First-principles data

formula & system & theory & remark & result \\
\hline
the reaction Rh(acac)(cod)* → Rh(cyclo[CH2CH2CHCHCH2CHCHCH])(acac)* + H* on Rh(111) precovered with 1.3 acac per nm² & 1.57 nm² cell, acac: acetylacetonate, cod: 1,5-cyclooctadiene & optB88-vdW//rev-vdW-DF2 & the same calculation in rev-vdW-DF2 missed its lab check on clean surfaces' barriers & activation barrier from the adsorbed reactant 0.97 eV; energy of the transition state less that on the clean surface, both relative to the gas 0.28 eV \\
reaction Ru(Me-amd)2(CO)* → Ru(Me-amd)(CO)* + Me-amd* on Ru(10-15) & Me-amd: N,N'-dimethylacetamidinate & optB88-vdW//rev-vdW-DF2 & the same calculation in rev-vdW-DF2 missed its lab check; the barrier may be too low, as DFT didn't follow the whole path & activation barrier from the adsorbed reactant 0.01 eV \\
Al(CH3)I2(a) → AlI2(a) + CH3(a) on the molybdenum (111) surface & - & r2SCAN+rVV10//rev-vdW-DF2 & the same calculation in rev-vdW-DF2 missed its lab check & activation barrier from the adsorbed reactant 0.55 eV; energy of the transition state relative to the gas-phase reactant -3.97 eV \\